Computed values

Within HISS, a neutral Ir vacancy (12-fold site) in YIr6Ge3Si (P-6m2) (33-atom cell) is found to have an average DOS within approximately ±0.4 eV of the Fermi level of 0.233 states/eV per atom.
Within PBEsol, a neutral vacancy on the In sublattice in Nb3In (P4/mmm) (32-atom cell) is found to have an average DOS within approximately ±0.4 eV of the Fermi level of 0.694 states/eV per atom.
Ta5WAu2 (P-4m2) was studied in HSE06, where its calculated band gap Eg equals 0.00 eV.
YZr2Ga(010) (Cmcm) (10.3 Å film) was studied in PBEsol, where its work function Φ equals 2.99 eV.
Pb incorporated on the Sn sublattice in chalcopyrite zinc tin arsenide (1 in 8) was studied in PBEsol, where its calculated HOMO-LUMO gap equals 0.000 eV.
Pb6SeS5 (P-62m) was studied in PBEsol, where its GH equals 25.43 GPa, its VRH-averaged elastic modulus E equals 66.34 GPa, its highest Γ-point phonon frequency of the simulation cell equals 224.8 1/cm, its Poisson's ratio (Voigt–Reuss–Hill average) equals 0.304, its vL (polycrystal) equals 3.416 km s⁻¹ and its S-wave velocity of the polycrystalline material equals 1.811 km s⁻¹.
Within vdW-DF-C09, a neutral Mg vacancy (10-fold site) in Mg6AuBi2 (P-62m) (27-atom cell, from the pure elements) (remark: doubtful: it includes the strain energy of another functional's geometry) is found to have an E_f of 1.46 eV.
Within r2SCAN, YGaSe2 (R-3m) is found to have a ΔHf of -1.42 eV per atom.
Al incorporated on the Cd sublattice in BeCdSi2As4 (I-4) (1 in 4) was studied in AM05 (remark: doubtful: it includes the strain energy of another functional's geometry), where its ΔE_sub equals 0.21 eV.
Within r2SCAN+SOC, the (100) surface of Ti3GaN (P4/mbm) (5.7 Å film) (remark: doubtful: it includes the strain energy of another functional's geometry) is found to have a specific surface energy of 2.25 J/m2.
Within r2SCAN, CaYSeS (R3m) is found to have a length of lattice vector a of 4.011 Å, a lattice parameter c of 20.04 Å, a theoretical density of 4.283 g/cm³, a mean nearest-neighbour distance of 2.823 Å and a minimum atomic pair distance r_min of 2.792 Å.
Within HISS, ordered Ba0.375Ca0.125Sr0.5Cd (R3m) (remark: doubtful: it includes the strain energy of another functional's geometry) is found to have an excess enthalpy over a mechanical mixture of R3m BaSrCd2 and R3m CaSrCd2 of 3.514 meV/atom.
Within PBEsol, Zr substituting for Sr (site 2 of 2) in Sr3ScTi2O9 (P-3m1) (1 in 6) (remark: doubtful: the result may have an error that comes from the set-up or the analysis) is found to have an average distance from the impurity site to the 12 nearest atoms of 2.735 Å.
Vanadium incorporated on the Ti sublattice (next to 8 Al, 1 Ta and 3 Ti) in Ti5TaAl6 (Cmmm) (1 in 15) was studied in optB88-vdW, where its average DOS within approximately ±0.4 eV of the Fermi level equals 0.769 states/eV per atom.
The (100) surface of Ag2In2Sn (P4/mbm) (4.1 Å film) was studied in PBEsol (remark: doubtful), where its average DOS within approximately ±0.2 eV of the Fermi level equals 0.565 states/eV per atom.
Within PBEsol, Ti incorporated on the Zr sublattice in ScZrP2 (R-3m) (1 in 7) is found to have an average DOS within approximately ±0.4 eV of the Fermi level of 0.376 states/eV per atom.
Within HSE06, a neutral Cu-on-Sb antisite (site 1 of 3) in Cu11Sb3 (Pm) (28-atom cell) is found to have an average DOS within approximately ±0.4 eV of the Fermi level of 0.201 states/eV per atom.
Within optB88-vdW, Rb2In2As2O (C2/m) is found to have a calculated band gap Eg of 0.73 eV.
Sr2CuCrO3S(100) (P4/nmm) (7.7 Å film) was studied in r2SCAN, where its largest single-site spin moment (m_max) equals 2.464 Bohr magnetons.
Within rMGGAC, a neutral vacancy on the Te sublattice (site 5 of 5) in CdHg5SeTe5 (P1) (24-atom cell) is found to have a calculated maximum bandgap in the neighbourhood of the Fermi energy of 1.097 eV and a calculated HOMO-LUMO gap of 1.097 eV.
PtCuAl6 (Pmmm) was studied in rSCAN (remark: doubtful: it includes the strain energy of another functional's geometry), where its ΔHf equals -0.31 eV per atom.
Within HSE06, Cl substituting for Se (4-fold site) in Rh4InSe8 (I-4m2) (1 in 16) is found to have an average DOS within approximately ±0.4 eV of the Fermi level of 0.370 states/eV per atom.
Within HSE06, the (010) surface of Y2Se3 (yttrium(III) selenide) (C2/c) (6.0 Å film) is found to have a mean nearest-neighbour distance of 2.719 Å, a film thickness measured between the outermost atomic centers of 3.960 Å and a minimum atomic pair distance r_min of 2.680 Å.
Within PET-OMat-S+D3(BJ) (machine-learned potential), ordered SnS1.2Se0.8 (C2/m) is found to have a volume of 24.0 Å^3/atom.